DFT results

r2SCAN+rVV10 predicts that Cs2GeBr6 [Fm-3m] has a formation energy from the elements of -1.31 eV/atom.
r2SCAN meta-GGA predicts that MgIO4(IO3) [C2] has a formation energy from the elements of -0.77 eV/atom.
r2SCAN meta-GGA predicts that Rb$_2$AgCuF$_6$ [I4/mmm] (nonmagnetic calculation) has a formation energy from the elements of -2.21 eV/atom.
DFT (PBE) predicts that ε-lutetium sesquisulfide has a formation energy from the elements of -2.01 eV/atom.